| Formula | Symmetry | System | Method | Result |
|---|---|---|---|---|
| Al1 Au4 Ga3 Sr2 | #21 | indium-on-gold substitution (In(Au)) (site 3 of 3), 1/12 substitution | r²SCAN | unit cell dimension a 6.382 angstrom; lattice parameter b 6.378 angstrom; unit-cell parameter c 10.61 angstrom; average nearest-neighbor distance at the 5-coordinate dopant site 2.783 angstrom; volumetric strain based on volume per atom 1.495 % |
| As1 Rh2 Sb1 | #14 | bismuth-on-arsenic substitution (Bi(As)), dopant: Bi, 25% | HSE12s | density of states within about 0.4 eV of the Fermi energy 0.306 states/eV per atom |